DFT results

adlayer of acac on Si-terminated MnP-type RhSi(011) (axes b < a < c), 1.58 nm² cell, acac: acetylacetonate by rev-vdW-DF2 (remark: not checked against measurements) → coverage-dependent average formation energy per adsorbate, θ = 0.6 nm⁻², relative to CH4, H2O and H2 in the gas phase 3.70 eV, coverage-dependent average formation energy per adsorbate, θ = 1.3 nm⁻², relative to CH4, H2O and H2 in the gas phase 3.69 eV, coverage-dependent average formation energy per adsorbate, θ = 1.9 nm⁻², relative to CH4, H2O and H2 in the gas phase 3.71 eV, coverage-dependent average formation energy per adsorbate, θ = 2.5 nm⁻², relative to CH4, H2O and H2 in the gas phase 3.69 eV, coverage-dependent average formation energy per adsorbate, θ = 3.2 nm⁻², relative to CH4, H2O and H2 in the gas phase 3.99 eV
ordered InAs0.25P0.75 in P-43m, tungsten interstitial defect, chemically ordered alloy, elemental reservoirs (Δμ_i = 0 for all species) by rev-vdW-DF2 with HSE06 band edges (remark: a lower state may be missing; not checked against measurements) → E_form (E_F at midgap) 4.86 eV, q minimizing the formation energy E_f(q) at E_F = E_g/2 above the VBM 2 e
the aqueous reaction H2O + Si(OH)3(NHSiF3) → SiF3(NH2) + Si(OH)4, undissociated molecules at 1 mol/L in pure water, no explicit solvent by LC-ωPBE-D3(BJ)/SMD//B3LYP-D4 (remark: checked against only a few measurements) → reaction free energy at 25 °C -42.2 kJ/mol
the gas-phase dissociation aniline → C6H6N (SMILES [NH]c1ccccc1) + H by B2GP-PLYP-D3(BJ)//ωB97X-D3(BJ) (remark: not checked against measurements; spin-contaminated) → bond dissociation energy at 0 K 3.99 eV
Si(100)-(2×1), with one F on each dimer atom, one impact of a neutral 15 eV Ar atom, incident along the normal, aimed at a point 0.1 Å from the highest Si atom, on a line that passes 0.59 Å from F 1.5 Å above the top and 0.10 Å from Si at the top, slab at 0 K by PBEsol on r²SCAN geometries (remark: not checked against measurements; one trajectory, not a mean) → total-energy difference, final state (relaxed slab, departed species at rest) minus initial state (undisturbed slab, free projectile) 2.55 eV
Ce-doped o-ZrO2 (Pca2₁) at 6.25% of the cation sites, with the dopants layered in successive adjacent cation planes perpendicular to b, unstrained Zr30Ce2O64 supercell by LDA → direction-averaged clamped-strain static permittivity 26.1, static dielectric tensor component ε_11 at fixed strain, with 1 along the long axis a 22.2, b-axis static k value at fixed strain 27.8, ε_cc(0) at fixed strain, c being the polar axis 28.1
zinc-blende SiGe in F-43m, Rh on Si's site, an ordered alloy, net spin 1 μB at charge 0 and 0 μB at charge -1 by HSE06 (remark: the same atoms are lower as another defect; from an extrapolated curve; such barriers missed their lab check, and real ones can be far lower) → electron capture barrier E_b (classical, CCD, initial charge state q = 0) 0.03 eV
amorphous mixed oxide of indium, gallium and zinc in the atomic proportions 3:1:1, Zn atom (bonded to 5 O at 1.94 to 2.32 Å), pristine, quenched model 3 by r²SCAN with semicore states (remark: such values missed their lab check; a learned potential made the glass) → ⁶⁷Zn NMR quadrupolar coupling parameter C_Q -10.6 MHz
amorphous TiO2 with 4.1 OH/nm², reaction O-[C3H9Si]* + HfCl4 → O-HfCl3* + [C3H9Si]Cl at a full inhibitor layer of (dimethylamino)trimethylsilane (bound by SiMe3(NMe2) + H* → SiC3H9* + C2H7N; 3.4 per nm²), slab cell with a surface area of 1.46 nm² by optB88-vdW//r²SCAN+rVV10 (remark: not checked against measurements; includes a rearrangement of the surface; one patch of a glass that a learned potential made) → energy change of reaction from isolated reactants to adsorbed products -1.26 eV
Ca-doped polar orthorhombic HfO2 (Pca2₁) with Ca on 6.25% of cation sites and charge-compensating vacancies on 3.12% of O sites, stress-free, one Hf30Ca2O62 SQS, homogeneous ferroelectric reversal, oxygen shifting across the cation planes via the Pbcm phase by r²SCAN+rVV10 → anion switching displacement relative to the cations (mean) 0.697 Å, path-averaged effective charge of an anion -2.00 e
Sc-doped polar orthorhombic ZrO2 (Pca2₁) with Sc on 6.25% of cation sites and charge-compensating vacancies on 1.56% of O sites, (001) thin film under -1% epitaxial strain, equal biaxial, one Zr30Sc2O63 SQS supercell, single-domain, Cartesian 1 along the longest lattice vector of the polar cell, 3 along +P with fluorite as the zero of polarization by r2SCAN (remark: not checked against measurements) → elastic stiffness constant C44 81 GPa, elastic stiffness constant C55 83 GPa, elastic stiffness constant C66 120 GPa
zinc-blende InP in F-43m, Au on In's site, neutral, 2 unpaired electrons, 1e20 defects/cm³ by r²SCAN + T-matrix and Boltzmann transport (remark: this method missed its lab check; leaves out scattering by the defect's spin or reorientation; sensitive to a small gap between the defect's levels) → k_L (T = 300 K, boundary scattering length 20 nm) 3.22 W/(m K), k_L (T = 300 K, boundary scattering length 100 nm) 5.81 W/(m K), k_L (T = 300 K, boundary scattering length 1000 nm) 8.39 W/(m K)
gas-phase dissociation InMe3(OMe2) → InMe2(OMe2) + CH3 by r²SCAN-D4//ωB97X-D3(BJ) (remark: not checked against measurements) → bond dissociation energy at 0 K 2.52 eV
amorphous In-Ga-Zn oxide (In:Ga:Zn = 3:1:2), O atom (bonded to 1 In and 3 Zn; 2.60 Å from the defect) at an O vacancy (charge +2; the missing O was bonded to 2 In and 2 Zn; nearest metals Zn at 1.9 Å, In at 2.2 Å, In at 2.3 Å, Zn at 2.5 Å and In at 3.6 Å) by LAK on r²SCAN geometries (remark: such values missed their lab check; a learned potential made the glass) → ¹⁷O QCC (C_Q) -1.79 MHz
fragmentation of an isolated CH2FCHF molecule into CH2F⁻ and CHF upon electron attachment, parent molecule: 1,2-difluoroethyl radical by CCSD(T)//ωB97X-D3(BJ) (remark: not checked against measurements) → E_th (thermochemical, 0 K) 3.50 eV
interstitial O atom in the vicinity of the a-Al2O3/a-InGaZnO4 interface, 0.8 Å into the amorphous InGaZnO4 from interface 1, bonded to 1 O at charge +2, bonded to 1 Al + 1 Ga + 1 Zn at charge -2 by r2SCAN (remark: one site in one model; the same calculation in HSE06 missed its lab check) → effective Hubbard correlation energy U of the defect at charge +1 0.45 eV
carbon-bridged OSG (SiCOH) with bridging CH2:O = 1:3 (model Si32C16O48H32), reaction Si-C + HCl → Si-Cl + H-C of one molecule with one Si-C bond, at one 1.9 Å bond picked for a low product, with the attacked Si bonded to 1 O and 3 C, and the leaving C to 2 H and 2 Si at angles of 108°, 109° and 117° to the bond, with the molecule beside it, before it reacts by r²SCAN+rVV10 (remark: the glass is a bond-switching model) → distance between the attacked Si and the leaving C 1.89 Å, distance from the molecule-derived Cl to the attacked Si site 4.94 Å, distance of the transferred hydrogen atom from the molecule's chlorine atom 1.31 Å, leaving C–transferred H separation 4.39 Å
amorphous oxide of In and Zn in the atomic ratio 5:1, In atom (bonded to 5 O at 2.01 to 2.20 Å), pristine, quenched model 1 by r²SCAN with semicore states (remark: such values missed their lab check, which had only other elements; a learned potential made the glass) → indium-115 quadrupolar coupling C_Q -209 MHz
the gas-phase reaction Si(vinyl)4 → SiH(vinyl)3 + C2H2 by transition-state theory on ωB97M(2)//PBE0-D3(BJ) (remark: not checked against measurements) → log10 of the high-pressure-limit unimolecular rate constant k∞ in s⁻¹ at 200 °C -28.5, log10 of the high-pressure-limit unimolecular rate constant k∞ in s⁻¹ at 300 °C -21.1, log10 of the high-pressure-limit unimolecular rate constant k∞ in s⁻¹ at 400 °C -16.0
an isolated pair of neutral Sc and Re atoms, lowest electronic state found, relative to the separate atoms by scalar-relativistic CCSD(T) (remark: not checked against measurements) → V(r = 0.9 Å) 218.9 eV
gaseous VMe, name: methylvanadium by PBE0-D3(BJ)//ωB97X-D3(BJ) (remark: not checked against measurements) → vertical IP 6.89 eV, vertical electron affinity (VEA) 0.46 eV, AEA 0.48 eV, vertical electron detachment energy of the anion 0.49 eV
amorphous InGaZnO4 of low density (4.75 g/cm³), O atom (bonded to 1 In, 1 Ga and 1 Zn; 2.82 Å from the defect) at an O vacancy holding one H (charge +1; as H on metal; the missing O was bonded to 2 In, 1 Ga and 1 Zn; nearest metals Ga at 2.0 Å, In at 2.0 Å, In at 2.5 Å, Zn at 2.8 Å and Zn at 3.5 Å) by r2SCAN (remark: not checked against measurements; a learned potential made the glass; without the cell's charged background, about 0.2 eV higher per unit of positive charge; with the core hole its sign may differ) → O 1s binding energy shift without final-state effects, relative to the O average in the defect-free film 0.26 eV, defect-induced initial-state shift in the O 1s binding energy of the same atom 0.17 eV
hexagonal GaN, nitrogen monovacancy complexed with a silicon-for-gallium substitution, total magnetic moment 1 μB for q = +3 and 0 μB for q = +2, metastable configuration at q = +2 by HISS (remark: one charge is never the lowest (negative U); the pair isn't bound at some charges; from an extrapolated curve; such barriers missed their lab check, and real ones can be far lower) → electron capture barrier E_b (classical, CCD, initial charge state q = +3) 1.21 eV
the reaction SiHF3* → SiHF2* + F* on Si-terminated hexagonal MoSi2(10-11) by r²SCAN+rVV10//rev-vdW-DF2 (remark: the same calculation in rev-vdW-DF2 missed its lab check) → activation energy (E_a) relative to the adsorbed reactant state 0.96 eV, transition-state energy referenced to the vapor-phase reactant 0.69 eV